Computed values

Task: estimate the harmonic transition-state theory on RPBE//rev-vdW-DF2 result for *RhCl(PF3) → *Rh(PF3) + *Cl over Rh(100).
Answer: log10 of the forward rate constant in s⁻¹ (200 °C) 11.0, log10 of the forward rate constant in s⁻¹ (300 °C) 11.2 and log10 of the forward rate constant in s⁻¹ (400 °C) 11.4

Q: What does harmonic transition-state theory on optB88-vdW//rev-vdW-DF2 give for the reaction Ru(cyclo[C(CH2CH3)CCHCHCH])(dmpd)* → Ru(dmpd)* + cyclo[C(CH2CH3)CCHCHCH]* on Ru(10-15) (dmpd: 2,4-dimethylpentadienyl) (remark: the same calculation in rev-vdW-DF2 missed its lab check on barriers; an adsorbate's ring lies on the surface, and has nearly left its metal)?
A: The log10 of the forward rate constant in s⁻¹ (200 °C) is 4.8, the log10 of the forward rate constant in s⁻¹ (300 °C) is 6.3 and the log10 of the forward rate constant in s⁻¹ (400 °C) is 7.4.

Task: estimate the harmonic transition-state theory on RPBE//rev-vdW-DF2 result for the reaction Ir(MeCp)(cod)* → Ir(cyclo[CCH2CH2CHCHCH2CH2CH])(MeCp)* + H* on Ir(211) precovered with 7.7 NH per nm² (1.82 nm² cell, cod: 1,5-cyclooctadiene) (remark: DFT didn't follow the whole path; may be too fast, as any rise to the separated fragments isn't counted; the reactant is unbound in this method, so this means little).
Answer: log10 of the forward rate constant in s⁻¹ (200 °C) -29.5, log10 of the forward rate constant in s⁻¹ (300 °C) -22.8 and log10 of the forward rate constant in s⁻¹ (400 °C) -18.1

Q: What does harmonic transition-state theory on RPBE//rev-vdW-DF2 give for the reaction Ti(CH3)2Cp2* → Ti(CH3)Cp2* + CH3* on Si-terminated C54-TiSi2(111) precovered with 3.9 N(CH3)2 per nm² (A = 1.82 nm²) (remark: the search may have missed a lower arrangement of the layer; may be too fast, as any rise to the separated fragments isn't counted; the reactant is unbound in this method, so this means little)?
A: The log10 of the forward rate constant in s⁻¹ (200 °C) is -3.4, the log10 of the forward rate constant in s⁻¹ (300 °C) is -0.7 and the log10 of the forward rate constant in s⁻¹ (400 °C) is 1.1.

Q: What does harmonic transition-state theory on rev-vdW-DF2 give for the reaction H2* + I* → HI* + H* on Al/Cu-terminated θ-CuAl2(101) (remark: this method missed its lab check on barriers)?
A: The log10 of the forward rate constant in s⁻¹ (200 °C, per site at unit coverages) is -2.7, the log10 of the forward rate constant in s⁻¹ (300 °C, per site at unit coverages) is -0.6, the log10 of the forward rate constant in s⁻¹ (400 °C, per site at unit coverages) is 1.0 and the log10 of the backward rate constant in s⁻¹ (300 °C, per site at unit coverages) is 12.4.

Q: What does harmonic transition-state theory on rev-vdW-DF2 give for CH$_3$NC(CH$_3$)O* + O* → CH$_3$C(O)NCH$_2$* + OH* on Co(0001) (remark: this method missed its lab check on barriers)?
A: The log10 of the forward rate constant in s⁻¹ (200 °C, per site at unit coverages) is 0.6, the log10 of the forward rate constant in s⁻¹ (300 °C, per site at unit coverages) is 2.7, the log10 of the forward rate constant in s⁻¹ (400 °C, per site at unit coverages) is 4.2 and the log10 of the backward rate constant in s⁻¹ (300 °C, per site at unit coverages) is 5.1.

Task: estimate the harmonic transition-state theory on optB88-vdW//rev-vdW-DF2 result for the reaction PtCl2(CO)2* + H* → PtCl(CO)2* + HCl* on Si-terminated PtSi(011) (axes b < a < c) precovered with 2.5 H per nm² (1.58 nm² cell) (remark: the same calculation in rev-vdW-DF2 missed its lab check on clean surfaces' barriers; a pose with a barely broken bond is lower; an adsorbed state may be short-lived; it may split as it lands; the barrier may be too high, as the path starts above the reactants' lowest state; may be too fast, as any rise to the separated fragments isn't counted).
Answer: log10 of the forward rate constant in s⁻¹ (200 °C, per site at unit coverages) 2.3, log10 of the forward rate constant in s⁻¹ (300 °C, per site at unit coverages) 4.2 and log10 of the forward rate constant in s⁻¹ (400 °C, per site at unit coverages) 5.5

Q: What does harmonic transition-state theory on r2SCAN+rVV10//rev-vdW-DF2 give for the reaction Hf(NH)F* → Hf(HF)N* on Hf/N-terminated HfN(100) (remark: the same calculation in rev-vdW-DF2 missed its lab check on barriers; probably too high; no saddle, and the path may rise further; a reactant or product has no intact minimum)?
A: The log10 of the forward rate constant in s⁻¹ (200 °C) is -20.0, the log10 of the forward rate constant in s⁻¹ (300 °C) is -13.9 and the log10 of the forward rate constant in s⁻¹ (400 °C) is -9.7.

Task: estimate the harmonic transition-state theory on RPBE//rev-vdW-DF2 result for splitting of chemisorbed CH$_3$CCHC(CH$_3$)O into adsorbed CH$_3$CCHCCH$_3$ and an oxygen adatom on Al-terminated Ni$_2$Al$_3$(10-11).
Answer: log10 of the forward rate constant in s⁻¹ (200 °C) 9.0, log10 of the forward rate constant in s⁻¹ (300 °C) 9.7, log10 of the forward rate constant in s⁻¹ (400 °C) 10.2 and log10 of the backward rate constant in s⁻¹ (300 °C, per site at unit coverages) -2.9

Q: What does harmonic transition-state theory on optB88-vdW//rev-vdW-DF2 give for the dissociation of adsorbed CH$_2$C(C)CH$_2$ into adsorbed CH$_2$C(C)CH and H on the Al/Ru-terminated RuAl(110) surface (remark: the same calculation in rev-vdW-DF2 missed its lab check on barriers)?
A: The log10 of the forward rate constant in s⁻¹ (200 °C) is 6.4, the log10 of the forward rate constant in s⁻¹ (300 °C) is 7.6, the log10 of the forward rate constant in s⁻¹ (400 °C) is 8.4 and the log10 of the backward rate constant in s⁻¹ (300 °C, per site at unit coverages) is 7.0.

Q: What does harmonic transition-state theory on optB88-vdW//rev-vdW-DF2 give for the dissociation of adsorbed SiH$_3$I into adsorbed SiH$_2$I and H on the Co/Si-terminated CoSi$_2$(110) surface (remark: the same calculation in rev-vdW-DF2 missed its lab check on barriers; it probably has a faster way to split)?
A: The log10 of the forward rate constant in s⁻¹ (200 °C) is 12.3, the log10 of the forward rate constant in s⁻¹ (300 °C) is 12.4, the log10 of the forward rate constant in s⁻¹ (400 °C) is 12.6, the log10 of the backward rate constant in s⁻¹ (300 °C, per site at unit coverages) is 11.2 and the log10 of the reaction probability per collision from the gas (300 °C) is 0.0.

Task: estimate the harmonic transition-state theory on optB88-vdW//rev-vdW-DF2 result for the reaction SiH3N(CH3)2* → N(CH3)2* + SiH3* on Si-terminated tetragonal MoSi2(112) precovered with 1.8 C6H6 per nm² (1.65 nm² cell) (remark: the same calculation in rev-vdW-DF2 missed its lab check on clean surfaces' barriers; an adsorbed state may be short-lived; the barrier may be too high, as the path starts above the reactants' lowest state; the surface itself rearranges; may be too fast, as any rise to the separated fragments isn't counted).
Answer: log10 of the forward rate constant in s⁻¹ (200 °C) 1.1, log10 of the forward rate constant in s⁻¹ (300 °C) 3.1 and log10 of the forward rate constant in s⁻¹ (400 °C) 4.6

Task: estimate the harmonic transition-state theory on optB88-vdW//rev-vdW-DF2 result for the step MoO$_2$Br$_2$* + Al* → MoO$_2$Br* + AlBr* on Mo(321) with a preadsorbed Al coverage of 5.4 nm⁻² (A = 1.11 nm²) (remark: the same calculation in rev-vdW-DF2 missed its lab check on clean surfaces' barriers; it may split as it lands; may be too fast, as any rise to the separated fragments isn't counted).
Answer: log10 of the forward rate constant in s⁻¹ (200 °C, per site at unit coverages) 9.6, log10 of the forward rate constant in s⁻¹ (300 °C, per site at unit coverages) 10.1 and log10 of the forward rate constant in s⁻¹ (400 °C, per site at unit coverages) 10.5

Task: estimate the harmonic transition-state theory on rev-vdW-DF2 result for the reaction Sc(N(CH3)2)3* + H* → Sc(N(CH3)2)2* + HN(CH3)2* on Al/Sc-terminated Al3Sc(111) precovered with 10.3 H per nm² (A = 2.03 nm²) (remark: this method missed its lab check on clean surfaces' barriers; the surface itself rearranges; the barrier may be too low, as DFT didn't follow the whole path; DFT didn't follow the whole path; may be too fast, as any rise to the separated fragments isn't counted).
Answer: log10 of the forward rate constant in s⁻¹ (200 °C, per site at unit coverages) 4.0, log10 of the forward rate constant in s⁻¹ (300 °C, per site at unit coverages) 5.6 and log10 of the forward rate constant in s⁻¹ (400 °C, per site at unit coverages) 6.7

Task: estimate the harmonic transition-state theory on rev-vdW-DF2 result for the reaction Hf(CH3O)(MeCp)(CH3)* → Hf(CH3O)(MeCp)* + CH3* on Si-terminated HfSi(210) (axes b < c < a) (remark: this method missed its lab check on barriers).
Answer: log10 of the forward rate constant in s⁻¹ (200 °C) 3.5, log10 of the forward rate constant in s⁻¹ (300 °C) 5.1, log10 of the forward rate constant in s⁻¹ (400 °C) 6.3 and log10 of the backward rate constant in s⁻¹ (300 °C, per site at unit coverages) 9.7